Computed values

According to mBEEF, Y2Ni2Si (Immm, #71) has an average DOS within approximately ±0.2 eV of the Fermi level of 0.674 states/eV per atom. According to PBEsol+D3, Li2HgSiS2Se2 (Aem2, #39) (remark: doubtful: it includes the strain energy of another functional's geometry) has a formation energy of -0.87 eV atom⁻¹. At the PET-OMat-S (machine-learned potential) level, chalcopyrite ZnSiP2 shows a volume of 19.3 Å3/atom. According to PBEsol, Ba2CoB2O6 (R-3m) has a net magnetic moment μ of 0.27 μ_B/atom. At the PBEsol level, Cu5S (C2/m, #12) shows a bulk modulus K of 141 GPa. At the HISS level, C2Cl4N3P (Cmcm) shows a theoretical minimum direct band gap of 5.380 eV. At the LDA level, Sc2BiSbSe6 (Cm, #8) (remark: doubtful: it includes the strain energy of another functional's geometry) shows a formation energy of -0.98 eV atom⁻¹. According to r2SCAN, Pd5Au2Cu (I4/mmm, #139) has a volume of 15.2 Å3/atom. According to HSE06, LaCu4Sn2 (I4/mcm, #140) has a lowest zone-center optical phonon frequency (negative if imaginary) of 61.28 cm^-1. According to MACE-MPA-0 (machine-learned potential), Ba2PtO2F2 (I4/mmm) (-1.2% biaxial strain in the (110) plane) has an E_strain of 1.786 meV atom⁻¹ and a mean in-plane stress σ_∥ (positive = tensile) of -1.337 GPa. According to PBEsol, PdFe8Pt3 (P2/m) has a density of 12.37 g/cm3, a mean nearest-neighbour distance of 2.584 Å, a cell length a of 5.236 Å, a lattice parameter b of 3.697 Å, a c-axis length of 8.285 Å and a β (conventional cell) of 107.7 deg. According to HSE06, Li3Ge (Fm-3m, #225) has a theoretical E_gap of 0.00 eV. At the MACE-MPA-0 (machine-learned potential) level, LuPt3Ge (P4mm, #99) shows a formation energy of -0.88 eV atom⁻¹. At the PBEsol level, NbZn2Al (P4/mmm) shows a lowest zone-center optical phonon frequency (negative if imaginary) of 156.5 cm^-1. According to PBEsol, Mg3Ga2O6 (R3m, #160) has a lowest zone-center optical phonon frequency (negative if imaginary) of 62.12 cm^-1, an average electronic part of the relative permittivity of 3.653, a n_∞ (orientational average) of 1.911 and a signed birefringence (n_ε − n_ω) of -0.061. At the r²SCAN-L level, Fe3Mn2Ni (C2/m) (at 9 GPa) shows an average DOS within approximately ±0.2 eV of the Fermi level of 0.996 states/eV per atom, a spin polarization ratio near the Fermi energy of -8.12 % and a maximum spin magnetic moment on a single atom of 1.640 Bohr magnetons. At the PBEsol level, AgPd2Zn (Fm-3m) (remark: doubtful) shows a mean Fermi velocity ⟨v_F⟩ of 8.991 10⁵ m/s. According to LDA+U, MnSb4Se7 (C2/m) (spins up-up-down) has a net magnetic moment μ of 0.14 μ_B/atom. According to HSE06+D3, C2H8FN4O4P (Cc, #9) (-0.5% [001] uniaxial strain) has a theoretical minimum direct band gap of 6.698 eV, an E_strain of 0.007 meV atom⁻¹ and a uniaxial stress (+ tensile, − compressive) of -0.044 GPa. At the MACE-MPA-0+D3(BJ) (machine-learned potential) level, Ba2Ca2Cd2AsPBi2 (Cm, #8) shows a formation energy of -0.85 eV atom⁻¹. At the HISS level, La2Lu2SiGeO (Cmcm, #63) shows a theoretical E_gap of 0.00 eV. At the v2-sregTM level, AlB2-type TiB2 (P6/mmm) shows a theoretical E_gap of 0.00 eV. When it is measured, the band gap is 0 eV (a metal, no gap). At the HSE06 level, In4BiSe3 (I4/mmm) (on the lattice of In4BiTe3) shows an average DOS within approximately ±0.2 eV of the Fermi level of 0.365 states/eV per atom. According to HSE06, K2Zr2O5 (C2/m, #12) has an optical absorption threshold at 10 per micron of 6.415 eV, an optical reflectivity at a wavelength of 589 nm of 7.634 %, a n(589 nm) of 1.764, an absorption index k at 589 nm of 0.000, a n(193 nm) of 2.382 and an absorption index k at 193 nm of 0.150.